DFT results

## H-covered Ge(111), reaction AsH3(g) + H* → AsH2* + H2(g) (exchange with a surface group; the two bonds swap partners) at a surface Ge atom, periodic surface cell, 1.25 nm²
r2SCAN+rVV10 results
bond distance of the new As-Ge bond in the product state: 2.45 Å

## clean Ge-terminated Si(001)-(2×1), reaction AsH3(g) → AsH2* + H* (dissociative adsorption) at the two atoms of one dimer (bare Ge and bare Ge), periodic surface cell, 2.36 nm²
r2SCAN+rVV10 results
bond distance of the new As-Ge bond in the product state: 2.45 Å
bond distance of the new H-Ge bond in the product state: 1.54 Å